Computed values

At the transition-state theory on r²SCAN+rVV10 level, the reaction Si-O + HF → Si-F + H-O of one molecule with one Si-O bond in amorphous Si4O5N2 network (scission of one 1.64 Å bond chosen for its low-lying transition state, with 3 O and 1 N around the attacked silicon and 2 Si subtending 94° at the leaving oxygen) (remark: not checked against measurements; a learned potential made the glass; may be several orders of magnitude too high; no tunnelling or back reaction) shows a log₁₀ of the elementary-step rate constant in s⁻¹ once the molecule has reached the bond, at 25 °C of 2.6 and a log10 per-bond rate (s⁻¹, equilibrated with 1 bar of gas, 25 °C) of 2.6.
According to HSE06 ΔSCF on r²SCAN+rVV10 geometries, a C atom (in C3H6O; bonded to 3 H and C; one of 2 alike) of reacted acetone (turned into C4H9O (with CH3 from the slab, on Si)) on CH3-functionalized a-SiO2 with 4.1 Si-CH3 sites per nm² (coverage 0.69 × 10¹⁴ cm⁻²) (remark: its lab check passed, but had no case like this; one small patch, and a learned potential made the glass; other products may be lower) has a binding energy Eb of the carbon 1s level with respect to the vacuum level of the surface without adsorbates (calibrated to one measured line) of 289.90 eV.
According to GGA-PBEsol, the band of the Si-N stretch of NH2 bonded to Si (mixed with the motion of the slab's own bonds; 3 modes per cell) at the reacting site before the step N-H* + MoO2Cl2 → N-MoO2Cl* + HCl on Si(100)-(2×1) with 0.5 ML NH2 and 0.5 ML H (one of each on every dimer, NH2 all on one side of the row) (slab model with a cell area of 1.2 nm²) (remark: not checked against measurements) has an IIR per cell (E ⊥ surface) of 30 km/mol.
At the HSE06 (relaxed in HSE06) level, F at an interstitial site in amorphous In-Ga oxide (In:Ga = 1:2 at. ratio) (at a site where it rests at charge -1 as a fluoride ion, with F bonded to Ga at 1.87 Å, Fermi level at the conduction band minimum, against ½F2) (remark: a learned potential made the glass; not checked against measurements; one site in one model) shows a defect formation energy, q = -1 of -3.17 eV.
According to r²SCAN+rVV10, Hf0.5Zr0.5O2 in space group Pca2₁ (No. 29) (+2% biaxially strained (001) film, disorder represented by a single Hf16Zr16O64 SQS, concerted polarization flip, polar and spacer layers exchanging roles) (remark: this method missed its lab check; the path passes a structure below both polar states; real films switch at far lower fields) has an ideal coercive field from the steepest point of the switching energy profile, forward of 33.9 MV/cm and a backward intrinsic coercive field (maximum-slope estimate from the switching path) of 29.8 MV/cm.
At the harmonic transition-state theory on r²SCAN+rVV10//rev-vdW-DF2 level, the loss of one H atom from adsorbed CNH to the Ir(111) surface, leaving CN* and H* (remark: the same calculation in rev-vdW-DF2 missed its lab check on barriers) shows a log10(k1/s⁻¹), forward step, T = 200 °C of -0.2, a log10(k1/s⁻¹), forward step, T = 300 °C of 1.8, a log10(k1/s⁻¹), forward step, T = 400 °C of 3.2 and a log10 of the reverse reaction rate per site in s⁻¹ at unit coverages and 300 °C of 4.4.
At the scalar-relativistic r²SCAN level, a free pair of neutral nickel and cesium atoms (unrestricted formalism, lowest electronic state obtained) shows a ⟨S²⟩ at 0.3 Å of 0.75, a ⟨S²⟩ at 0.35 Å of 0.75, a ⟨S²⟩ at 0.4 Å of 0.75, a ⟨S²⟩ at 0.45 Å of 3.76, a ⟨S²⟩ at 0.5 Å of 3.76 and a ⟨S²⟩ at 0.6 Å of 0.75.
According to scalar-relativistic Hartree-Fock, a free pair of neutral zinc and lanthanum atoms (energies in the center-of-mass system, collision at zero impact parameter, lowest state found) (remark: not checked against measurements) has a turning-point distance for a collision energy of 1000 eV of 0.652 Å and a turning-point distance for a collision energy of 3000 eV of 0.4637 Å.
At the PBE0-D3(BJ)//ωB97X-D3(BJ) level, the gas-phase dissociative electron attachment e⁻ + HiPr-amd → CH3CHNHC(CH3)NCH(CH3)2 + CH3⁻ (parent molecule: N,N'-diisopropylacetamidine) (remark: not checked against measurements) shows a thermochemical threshold at 0 K of 3.39 eV.
At the r²SCAN + Boltzmann transport with a constant mean free path level, beta-MgAgSb [P4/nmm] (after r2SCAN structural relaxation) (remark: not checked against measurements) shows a three-axis-averaged transverse orbital Δρ/ρ(0) at Bℓ = 100 T nm (ℓ the mean free path) of 1.9 %, a three-axis-averaged transverse orbital Δρ/ρ(0) at Bℓ = 1000 T nm (ℓ the mean free path) of 85 %, a longitudinal Lorentz-force magnetoresistance Δρ/ρ0 (three-axis mean, B × mean free path = 100 T nm) of 0.25 % and a longitudinal Lorentz-force magnetoresistance Δρ/ρ0 (three-axis mean, B × mean free path = 1000 T nm) of 4.4 %.
At the PBEsol + defect scattering theory level, Zr3Al [Pm-3m] (remark: not checked against measurements) shows a dilute-limit residual resistivity increase per at.% of excess Zr, off-stoichiometry accommodated by Zr antisites on the Al sublattice of 13.6 μΩ cm and a dilute-limit residual resistivity increase per at.% of excess Al, off-stoichiometry accommodated by Al antisites on the Zr sublattice of 31.5 μΩ cm.
According to GGA-PBEsol, the (32-52) twin boundary in WC-type WC (remark: not checked against measurements) has a work of separation of the interface of 5.49 J m⁻².
At the RPBE//rev-vdW-DF2 level, the reaction MoCp(CO)2(NO)* → MoCp(CO)(NO)* + CO* on Mo(321) (remark: this method puts whole depositions too far uphill) shows a reaction energy relative to isolated adsorbed species, without coadsorbate interactions of -0.33 eV.
According to LDA on r²SCAN+rVV10 geometries, a (001)-oriented polar orthorhombic Hf0.5Zr0.5O2 film (space group Pca2_1) between two short-circuited CoSi2(110) electrodes (cation-ordered alloy, 8 cation planes thick, fluorite-structured CoSi2 coherently strained to the film, sharp interfaces, no domain walls, polarization with respect to cubic fluorite) (remark: not checked against measurements) has an electric field across the film thickness (negative when opposing the polarisation) of 0.6 MV/cm.
At the HSE06 ΔSCF on r²SCAN geometries level, a vacancy of Ga in InGaZnO4 [P2/m] (Ga and Zn ordered in rows, charge -3, atom: O with 1 Ga at 1.80 Å and 2 Zn at 1.89 to 1.99 Å, 2.2 Å from the defect) (remark: such values missed their lab check) shows an O 1s core-level shift relative to the same site in the perfect crystal of -2.16 eV and an O 1s XPS chemical shift vs. the mean of all oxygen sites in the defect-free crystal of -1.89 eV.
At the r²SCAN on HSE06 geometries level, an interstitial Ti atom in baddeleyite-type HfO2 (charge +3, spin 1/2, about C1 symmetry, nucleus: Ti with 6 O at 1.89 to 2.67 Å and 2 Hf at 2.57 to 2.69 Å, part of the defect and with the most spin) (remark: not checked against measurements) shows an e²qQ/h of ⁴⁷Ti of 99.0 MHz.
According to B3LYP-D4/C-PCM, the third activated complex of the reaction in which an aqueous HF2⁻ ion breaks the gallium–arsenic bond of the GaAs model compound Ga(OH)2(H2O)-AsH2 (3 further explicit waters, etchant at 1 mol/L, a path on which the metal first binds the new group; at this point: Ga-As breaks) (remark: the vibrations don't confirm a saddle) has an internuclear distance of the scissile Ga–As bond to the leaving group of 3.195 Å and an absolute value of the imaginary frequency of 28 1/cm.
According to r²SCAN+rVV10, MoCl5 adsorbed on a full inhibitor layer of C6H6 (bound by C6H6 → C6H5* + ½ H2; 2.7 per nm²) on clean W(110) (1.48 nm² periodic slab model) (remark: it binds more strongly between the inhibitors; the adsorbed precursor is ionized, so this holds only at about one per cell) has a shortest distance from the molecule's Cl to an inhibitor's H of 2.58 Å, a vertical distance of the precursor's Mo above the undisturbed layer's highest heavy atom of 3.0 Å and a net molecular charge in the adsorbed state (Bader partitioning) of -0.83 e.
According to GGA-PBEsol, Al-substituted perovskite SrTiO3 (1 Al_Ti + 1 H_i per 4 f.u.) (lowest-energy config. found, stress = 0, SG P1, pseudocubic a ≤ b ≤ c) (remark: the same calculation in r2SCAN+rVV10 missed its lab check; the cell is polar, so this may be a frozen ferroelectric's response; omits the quantum motion that keeps real SrTiO3 non-polar) has a frequency of the a-polarised soft phonon of 113 1/cm, an ω_soft (E ∥ b) of 80 1/cm, a soft-mode frequency ωs in the c direction of 124 1/cm, a ratio of the soft-mode dielectric strength to the ionic permittivity along a of 0.13, a proportion of the ionic dielectric response along b arising from the soft phonon of 0.79 and a relative weight of the soft mode in the phonon part of the permittivity (E ∥ c) of 0.33.
At the r²SCAN+rVV10 level, the reaction C2H5* + H* → C2H6(g) (recombinative desorption) at two neighbouring top atoms (Ga-C2H5 and Ga-H) on H-terminated GaN(0001) apart from the reaction site (0.75 ML H coverage, 1.05 nm² surface cell) shows a Bader charge of reacting H (TS) of 0.06 e and a Bader charge of reacting C (TS) of -0.36 e.
At the CCSD(T)//ωB97X-D3(BJ) level, the reaction Zr(O)H2(g) → ZrH2(g) + O(g) (remark: not checked against measurements; some of this molecule's thresholds have a large triples correction) shows a bond cleavage energy at 0 K of 8.09 eV.
At the r²SCAN ΔSCF on HSE06 geometries level, a Zr atom (bonded to 6 O at 1.98 to 2.39 Å; 3.7 Å into the amorphous Hf0.5Zr0.5O2 from the SiO2/Hf0.5Zr0.5O2 interface nearest the channel's lower face) in a stack of Hf0.5Zr0.5O2/SiO2 (IL)/Si(001) (remark: atoms' shifts narrowly missed their lab check; one small model of the interface; a final state kept from drawing electrons into an empty level) shows a Zr 3d chemical shift from the average binding energy in the bulk-like region of the amorphous Hf0.5Zr0.5O2 of -0.25 eV.
At the transition-state theory on r²SCAN+rVV10 level, the reaction O-H* + AlMe2(OiPr) → O-AlMe2* + iPrOH (AlMe2(OiPr) = isopropoxodimethylaluminium) at a full inhibitor layer of (dimethylamino)trimethylsilane (bound by SiMe3(NMe2) + H* → SiC3H9* + C2H7N; 2.7 per nm²) on a-Al2O3 (7.2 OH/nm²) (1.11 nm² surface unit cell, gas-phase pressure of 10 Pa) (remark: not checked against measurements; from a constrained structure, not a true saddle; one patch of a glass that a learned potential made; the slab has a lower form; the top may be a constrained point on the way into the layer; with estimated vibrations) shows an Ea(from adsorbed state, 250 °C) in the Arrhenius rate law of 1.01 eV, a log10(A / s⁻¹) for the reaction from the adsorbed state at 250 °C of 13.1, a lg(k/s⁻¹) for the reaction starting from the adsorbed state, 250 °C of 3.4, a decadic logarithm of the reverse reaction rate constant, k in s⁻¹, at 250 °C of 1.3 and a lg of the reactive collision probability at the surface at 250 °C of -7.7.
According to HSE06 on r²SCAN geometries, an O atom (bonded to 1 Ga and 3 Zn; 3.88 Å from the defect) at interstitial H (charge +1; as a hydroxyl; nearest metals Zn at 2.3 Å, Ga at 2.5 Å, Zn at 2.5 Å, In at 2.6 Å and Zn at 2.9 Å) in In-Ga-Zn oxide (amorphous, 1:1:4 metal atomic ratio) (remark: such values missed their lab check; a learned potential made the glass; includes a lasting rearrangement of the glass) has a ¹⁷O C_Q of -3.19 MHz.